First-principles data

Q: What does r²SCAN+U give for NiPtRhO6 in P-31c?
A: The volume per atom is 10.5 Å³ per atom.

Task: estimate the r²SCAN+rVV10 result for C23H34O3 in P1.
Answer: volume per atom 7.8 Å³ per atom